| crystal | system | method | remark | core-level C 1s binding-energy shift (relative to C bonded to H and 2 C in gaseous aniline, 1.39 and 1.39 Å from its heavy neighbours, after adding the adsorbate-free surface's work function) [eV] | initial-state part of the C 1s shift (relative to C bonded to H and 2 C in gaseous aniline, 1.39 and 1.39 Å from its heavy neighbours, after adding the adsorbate-free surface's work function) [eV] | final-state (screening) part of the C 1s shift (relative to C bonded to H and 2 C in gaseous aniline, 1.39 and 1.39 Å from its heavy neighbours, after adding the adsorbate-free surface's work function) [eV] |
|---|---|---|---|---|---|---|
| bare Mo(110) slab | C atom (bonded to H and 2 C, and to Mo of the surface; C-C 1.43 to 1.45 Å, C-surface Mo 2.58 Å) of intact adsorbed aniline, at a coverage of 0.89/nm² | r2SCAN ΔSCF on r2SCAN+rVV10 geometries | not checked against measurements | -0.81 | 2.10 | -2.91 |